Al5Cu3Rh2 (010) surface (space group No. 8), 8.2 Å thick film / PBE / work function φ 4.58 eV
tantalum nitride, (11-20) thin film, thickness ≈ 10 Å, V substituted for the outermost Ta / HSE06 (remark: doubtful: this k-mesh is coarse for a metal) / work function φ 3.63 eV